Computed values

At the r2SCAN meta-GGA level, the Ir_i defect in β-N4Si3 (overall spin moment 1 μB when the defect charge is +2, 2 μB when it is +1) (remark: such values missed their lab check) shows a free-to-bound emission linewidth at 0 K (electron capture in charge state +2) of 0.61 eV.